Calculated properties

vdW-DF2 predicts that the Cu2BaP2(101) surface (I4/mmm) (11.3 Å film) has a work function of 4.77 eV.

DFT (r2SCAN) predicts that Ca2Mn2VO8 (C2) has a largest spin moment on one atom of 2.715 μB and an energy of mixing from Ca2V3O8 and Ca2Mn3O8 in the C2/m structure of -16.84 meV/atom.

DFT (r2SCAN) gives NiRh3Pd (Cm) a mean distance from Rh to its 12 nearest neighbours of 2.666 Å and a mean distance from Pd to its 12 nearest neighbours of 2.674 Å.

r2SCAN-L predicts that Al4Ga2AuLa (P4/mmm) (remark: doubtful: it includes the strain energy of another functional's geometry) has an energy of formation of -0.49 eV/atom.